formula, case, method, remark, result
gas-phase reaction SiMe3(acac) → SiMe2(acac) + Me, acac: acetylacetonato, a collision-limit estimate on CCSD(T)//PBE0-D3(BJ), not checked against measurements, "log10(k∞,max/s⁻¹) at 200 °C -2.2; log10(k∞,max/s⁻¹) at 300 °C 1.3; log10(k∞,max/s⁻¹) at 400 °C 3.7"
gas-phase reaction Hf(NMe2)3(hfac) → Hf(NMe2)3 + hfac, hfac: hexafluoroacetylacetonato, a collision-limit estimate on ωB97M(2)//PBE0-D3(BJ), not checked against measurements, "log10(k∞,max/s⁻¹) at 200 °C -40.2; log10(k∞,max/s⁻¹) at 300 °C -29.4; log10(k∞,max/s⁻¹) at 400 °C -21.9"
gas-phase reaction SiH3(NH2) → SiH3 + NH2, -, a collision-limit estimate on ωB97M(2)//PBE0-D3(BJ), not checked against measurements, "log10(k∞,max/s⁻¹) at 200 °C -30.1; log10(k∞,max/s⁻¹) at 300 °C -21.7; log10(k∞,max/s⁻¹) at 400 °C -15.9"
gas-phase reaction Mo(OtBu)4 → Mo(OtBu)3 + OtBu, -, a collision-limit estimate on r2SCAN-D4//PBE0-D3(BJ), not checked against measurements; a ground state's spin is unsure, "log10(k∞,max/s⁻¹) at 200 °C -14.4; log10(k∞,max/s⁻¹) at 300 °C -8.3; log10(k∞,max/s⁻¹) at 400 °C -4.0"
gas-phase reaction Sc(hmds)3 → Sc(hmds)2 + hmds, hmds: bis(trimethylsilyl)amido, a collision-limit estimate on r2SCAN-D4//PBE0-D3(BJ), not checked against measurements, "log10(k∞,max/s⁻¹) at 200 °C -25.9; log10(k∞,max/s⁻¹) at 300 °C -17.4; log10(k∞,max/s⁻¹) at 400 °C -11.5"
gas-phase reaction As(nPr)Cl2 → AsCl2 + nPr, -, a collision-limit estimate on PBE0-D3(BJ), not checked against measurements, "log10(k∞,max/s⁻¹) at 200 °C -7.3; log10(k∞,max/s⁻¹) at 300 °C -2.5; log10(k∞,max/s⁻¹) at 400 °C 0.8"
gas-phase reaction PdCp(allyl) → PdCp + allyl, -, a collision-limit estimate on PBE0-D3(BJ), not checked against measurements; a structure keeps a stray imaginary mode, "log10(k∞,max/s⁻¹) at 200 °C -12.2; log10(k∞,max/s⁻¹) at 300 °C -6.5; log10(k∞,max/s⁻¹) at 400 °C -2.6"
gas-phase reaction Ca(iPr-fmd)2 → Ca(iPr-fmd) + iPr-fmd, "iPr-fmd: N,N'-diisopropylformamidinato", a collision-limit estimate on ωB97M(2)//PBE0-D3(BJ), not checked against measurements, "log10(k∞,max/s⁻¹) at 200 °C -27.7; log10(k∞,max/s⁻¹) at 300 °C -19.2; log10(k∞,max/s⁻¹) at 400 °C -13.3"
gas-phase reaction SnH2Cl2 → SnHCl2 + H, -, a collision-limit estimate on PBE0-D3(BJ), not checked against measurements, "log10(k∞,max/s⁻¹) at 200 °C -14.6; log10(k∞,max/s⁻¹) at 300 °C -9.1; log10(k∞,max/s⁻¹) at 400 °C -5.2"
gas-phase reaction BMe2(NMe2) → BMe2 + NMe2, -, a collision-limit estimate on PBE0-D3(BJ), not checked against measurements, "log10(k∞,max/s⁻¹) at 200 °C -34.6; log10(k∞,max/s⁻¹) at 300 °C -25.0; log10(k∞,max/s⁻¹) at 400 °C -18.3"
gas-phase reaction Ir(Me-amd)(C2H4)2 → Ir(Me-amd)(C2H4) + C2H4, "Me-amd: N,N'-dimethylacetamidinato", a collision-limit estimate on PBE0-D3(BJ), not checked against measurements, "log10(k∞,max/s⁻¹) at 200 °C -4.5; log10(k∞,max/s⁻¹) at 300 °C -0.5; log10(k∞,max/s⁻¹) at 400 °C 2.4"
gas-phase reaction ZrF4(NH3) → ZrF4 + NH3, -, a collision-limit estimate on ωB97M-V//PBE0-D3(BJ), not checked against measurements, "log10(k∞,max/s⁻¹) at 200 °C 6.4; log10(k∞,max/s⁻¹) at 300 °C 8.2; log10(k∞,max/s⁻¹) at 400 °C 9.4"
gas-phase reaction Ag(dmap) → Ag + dmap, dmap: 1-dimethylamino-2-propoxo, a collision-limit estimate on ωB97M(2)//PBE0-D3(BJ), not checked against measurements, "log10(k∞,max/s⁻¹) at 200 °C -8.0; log10(k∞,max/s⁻¹) at 300 °C -3.7; log10(k∞,max/s⁻¹) at 400 °C -0.6"
the gas-phase reaction Ge(NH2)(NMe2)3 → Ge(NMe2)3 + NH2, -, a collision-limit estimate on r2SCAN-D4//PBE0-D3(BJ), not checked against measurements, "log10(k∞,max/s⁻¹) at 200 °C -16.4; log10(k∞,max/s⁻¹) at 300 °C -10.3; log10(k∞,max/s⁻¹) at 400 °C -6.0"
gas-phase reaction MgCl(OMe) → MgCl + OMe, -, a collision-limit estimate on CCSD(T)//PBE0-D3(BJ), not checked against measurements, "log10(k∞,max/s⁻¹) at 200 °C -26.0; log10(k∞,max/s⁻¹) at 300 °C -18.3; log10(k∞,max/s⁻¹) at 400 °C -12.9"
gas-phase reaction InH2(tBu) → InH2 + tBu, -, a collision-limit estimate on ωB97M-V//PBE0-D3(BJ), not checked against measurements, "log10(k∞,max/s⁻¹) at 200 °C -5.6; log10(k∞,max/s⁻¹) at 300 °C -1.5; log10(k∞,max/s⁻¹) at 400 °C 1.4"
gas-phase reaction SiF3(OSiH3) → SiF3 + OSiH3, -, a collision-limit estimate on ωB97M-V//PBE0-D3(BJ), not checked against measurements, "log10(k∞,max/s⁻¹) at 200 °C -48.1; log10(k∞,max/s⁻¹) at 300 °C -36.5; log10(k∞,max/s⁻¹) at 400 °C -28.3"
gas-phase reaction Sb(OH)3 → Sb(OH)2 + OH, -, a collision-limit estimate on PBE0-D3(BJ), not checked against measurements, "log10(k∞,max/s⁻¹) at 200 °C -22.3; log10(k∞,max/s⁻¹) at 300 °C -15.3; log10(k∞,max/s⁻¹) at 400 °C -10.4"
gas-phase reaction SiCl3(NEtMe) → SiCl3 + NEtMe, -, a collision-limit estimate on ωB97M(2)//PBE0-D3(BJ), not checked against measurements, "log10(k∞,max/s⁻¹) at 200 °C -26.0; log10(k∞,max/s⁻¹) at 300 °C -18.0; log10(k∞,max/s⁻¹) at 400 °C -12.4"
gas-phase reaction GaMe2(SH) → GaMe2 + SH, -, a collision-limit estimate on PBE0-D3(BJ), not checked against measurements, "log10(k∞,max/s⁻¹) at 200 °C -23.3; log10(k∞,max/s⁻¹) at 300 °C -16.2; log10(k∞,max/s⁻¹) at 400 °C -11.3"
gas-phase reaction GaMe2(NMe2) → GaMe2 + NMe2, -, a collision-limit estimate on PBE0-D3(BJ), not checked against measurements, "log10(k∞,max/s⁻¹) at 200 °C -15.5; log10(k∞,max/s⁻¹) at 300 °C -9.4; log10(k∞,max/s⁻¹) at 400 °C -5.1"
gas-phase reaction Ti(NHtBu)(NMe2)3 → Ti(NMe2)3 + NHtBu, -, a collision-limit estimate on r2SCAN-D4//PBE0-D3(BJ), not checked against measurements, "log10(k∞,max/s⁻¹) at 200 °C -18.7; log10(k∞,max/s⁻¹) at 300 °C -11.9; log10(k∞,max/s⁻¹) at 400 °C -7.2"
gas-phase reaction [GaH2Me]2 → 2 GaH2Me, -, a collision-limit estimate on ωB97M-V//PBE0-D3(BJ), not checked against measurements, "log10(k∞,max/s⁻¹) at 200 °C 7.2; log10(k∞,max/s⁻¹) at 300 °C 9.0; log10(k∞,max/s⁻¹) at 400 °C 10.2"
the gas-phase reaction Zn(tBu)2 → Zn(tBu) + tBu, -, a collision-limit estimate on ωB97M-V//PBE0-D3(BJ), not checked against measurements, "log10(k∞,max/s⁻¹) at 200 °C -5.3; log10(k∞,max/s⁻¹) at 300 °C -0.9; log10(k∞,max/s⁻¹) at 400 °C 2.3"
gas-phase reaction BMe3(NH3) → BMe3 + NH3, -, a collision-limit estimate on r2SCAN-D4//PBE0-D3(BJ), not checked against measurements, "log10(k∞,max/s⁻¹) at 200 °C 12.6"
gas-phase reaction ReCp(CO)2(NMe3) → ReCp(CO)2 + NMe3, -, a collision-limit estimate on CCSD(T)//PBE0-D3(BJ), not checked against measurements, "log10(k∞,max/s⁻¹) at 200 °C -1.0; log10(k∞,max/s⁻¹) at 300 °C 2.5; log10(k∞,max/s⁻¹) at 400 °C 5.0"
the gas-phase reaction IrCp(CO)(OH2) → IrCp(OH2) + CO, -, a collision-limit estimate on r2SCAN-D4//PBE0-D3(BJ), not checked against measurements, "log10(k∞,max/s⁻¹) at 200 °C -14.2; log10(k∞,max/s⁻¹) at 300 °C -8.4; log10(k∞,max/s⁻¹) at 400 °C -4.4"
gas-phase reaction AlEt → Al + Et, -, a collision-limit estimate on ωB97M(2)//PBE0-D3(BJ), not checked against measurements, "log10(k∞,max/s⁻¹) at 200 °C -13.7; log10(k∞,max/s⁻¹) at 300 °C -8.3; log10(k∞,max/s⁻¹) at 400 °C -4.6"
gas-phase reaction MoO2(tBu-amd)2 → MoO(tBu-amd)2 + O, "tBu-amd: N,N'-di-tert-butylacetamidinato", a collision-limit estimate on r2SCAN-D4//PBE0-D3(BJ), not checked against measurements; the functionals disagree widely, "log10(k∞,max/s⁻¹) at 200 °C -44.3; log10(k∞,max/s⁻¹) at 300 °C -33.6; log10(k∞,max/s⁻¹) at 400 °C -26.0"
gas-phase reaction Zn(hmds)2 → Zn(hmds) + hmds, hmds: bis(trimethylsilyl)amido, a collision-limit estimate on r2SCAN-D4//PBE0-D3(BJ), not checked against measurements, "log10(k∞,max/s⁻¹) at 200 °C -20.9; log10(k∞,max/s⁻¹) at 300 °C -13.5; log10(k∞,max/s⁻¹) at 400 °C -8.3"
gas-phase reaction SiH3(SH) → SiH3 + SH, -, a collision-limit estimate on ωB97M-V//PBE0-D3(BJ), not checked against measurements, "log10(k∞,max/s⁻¹) at 200 °C -23.7; log10(k∞,max/s⁻¹) at 300 °C -16.6; log10(k∞,max/s⁻¹) at 400 °C -11.6"
gas-phase reaction TaF4(NHMe) → TaF4 + NHMe, -, a collision-limit estimate on r2SCAN-D4//PBE0-D3(BJ), not checked against measurements, "log10(k∞,max/s⁻¹) at 200 °C -21.7; log10(k∞,max/s⁻¹) at 300 °C -14.6; log10(k∞,max/s⁻¹) at 400 °C -9.6"